Simulation summary

ordered Mg₀.₂Zn₀.₈Se (space group R3m, No. 160)
functional: DFT-PBEsol
formation energy per atom: -0.8 eV per atom

Ba2Sr4Se3Te3 (space group C2/m)
functional: DFT-PBEsol
longitudinal wave velocity of the polycrystalline aggregate: 3.723 km/s
speed of sound (shear waves, polycrystal): 2.146 km/s
Debye characteristic temperature from elastic data: 217.5 K

NbRe₄ (space group I4/mmm, No. 139)
functional: DFT (r2SCAN)
bulk resistivity × MFP, c direction: 7.223 10⁻¹⁶ Ω m²

Cd₄Mg₂Se₅Te (space group P3m1, No. 156), at 0.5 GPa
functional: mBEEF
calculated band gap: 0.9 eV

YLu₅WO₁₂ (space group P1, No. 1)
functional: DFT (r2SCAN)
volume per atom: 13 Å³/atom

Pt2Al3 (space group I4/mmm), on the lattice of Co2Al3
functional: rMGGAC
DOS within ~0.2 eV of EF: 0.187 states/eV per atom

Na2TlNbO4 (space group I-42m), -3% biaxial strain in the (001) plane, other dimensions held
functional: hybrid DFT (HSE06)
calculated band gap: 4.4 eV

ordered Cd₀.₅Zn₀.₅Ga₃ (space group P4/mmm, No. 123)
functional: DFT-PBEsol
B0: 62 GPa

WMoGe2Si2 (space group Amm2)
functional: PET-OMat-S (machine-learned potential)
lowest zone-center optical phonon frequency (negative if imaginary): 140.5 cm-1

Pd₄CuIn₃ (space group P4/mmm, No. 123)
functional: PET-MAD-S 1.6 (machine-learned potential)
remark: without LO-TO splitting
maximum zone-center phonon frequency (no LO-TO splitting): 178 cm-1

Rb2K2Sr3CaBi4 (space group Fmm2)
functional: r²SCAN+D3(BJ)
remark: doubtful
hole eff. mass (directional harmonic avg.): 1.056 m_e

TiV₂Cu (space group F4̄3m, No. 216)
functional: DFT (r2SCAN)
volume per atom: 14 Å³/atom

BaTiNb₂O₈ (space group P3̄m1, No. 164), +3% uniaxial deformation along [112̄0], cell otherwise fixed
functional: DD-r²SCANH
calculated lowest direct bandgap: 5.647 eV

TaTiAu₈ (space group Cmmm, No. 65)
functional: DFT (r2SCAN)
remark: without LO-TO splitting
maximum zone-center phonon frequency (no LO-TO splitting): 240 cm-1

KC₄N₃ (space group P1̄, No. 2)
functional: DFT (r2SCAN)
direction-averaged optical dielectric constant: 2.321
long-wavelength index of refraction (isotropic average): 1.524

SrSO₄ (space group I4₁/amd, No. 141)
functional: HSEsol
calculated lowest direct bandgap: 7.543 eV

OsGa (space group Pm3̄m, No. 221), using the FeGa cell parameters
functional: HISS
DOS within ~0.2 eV of EF: 0.635 states/eV per atom
⟨vF⟩: 6.967 10⁵ m/s

Cs₂PtI₂Br₂ (space group Pmm2, No. 25)
functional: DD-r²SCANH
calculated band gap: 4.3 eV

GaScSeTe₂ (space group R3̄m, No. 166)
functional: r²SCAN+rVV10
volume per atom: 27 Å³/atom

MgCN₂ (space group R3̄m, No. 166), +2% (112̄0) biaxial strain
functional: optB86b-vdW
calculated lowest direct bandgap: 4.462 eV

MgPb₂SnS₄ (space group C2/m, No. 12)
functional: PET-OMat-S (machine-learned potential)
isotropic shear modulus μ (Hill approximation): 27.64 GPa
Hill Young's modulus EH: 70.54 GPa
ν (Hill average): 0.276
longitudinal wave velocity of the polycrystalline aggregate: 3.906 km/s
speed of sound (shear waves, polycrystal): 2.172 km/s
Debye characteristic temperature from elastic data: 248.7 K

RbGeH3 (space group P21/m)
functional: HISS
calculated band gap: 3.4 eV

monoclinic NiWO₄, -0.75% (010) biaxial strain
functional: DFT (r2SCAN)
remark: not the ground state
lowest zone-center optical phonon frequency (negative if imaginary): 97.90 cm-1

ordered BaGe₁.₅Si₀.₅ (space group P6̄m2, No. 187)
functional: PET-OMAD-S (machine-learned potential)
isotropic shear modulus μ (Hill approximation): 14.18 GPa
Hill Young's modulus EH: 38.21 GPa
C11: 60.42 GPa
C12: 52.73 GPa
C13: 20.84 GPa
C33: 69.96 GPa